LiBH4 (P213) was studied in BSE on r2SCAN, where its linear dichroism of the Li K edge equals 0.000 Mb and its depth of the Li K edge's first peak under the conduction band by the Bethe-Salpeter equation equals 1.9 eV.
LiH (Fm-3m, No. 225) was studied in BSE on r2SCAN, where its linear dichroism of the Li K edge equals 0.000 Mb and its depth of the Li K edge's first peak under the conduction band by the Bethe-Salpeter equation equals 0.3 eV.
gamma-AlLiSiO4 was studied in BSE on r2SCAN, where its linear dichroism of the Li K edge equals 9.2 Mb and its depth of the Li K edge's first peak under the conduction band by the Bethe-Salpeter equation equals 0.7 eV.
Within BSE on r2SCAN, LiHF2 (R-3m, No. 166) is found to have a linear dichroism of the Li K edge of 9.55 Mb and a depth of the Li K edge's first peak under the conduction band by the Bethe-Salpeter equation of 1.2 eV.
Within BSE on r2SCAN, Li(H2S)(SH) (C2/m) is found to have a linear dichroism of the Li K edge of 7 Mb and a depth of the Li K edge's first peak under the conduction band by the Bethe-Salpeter equation of 1.2 eV.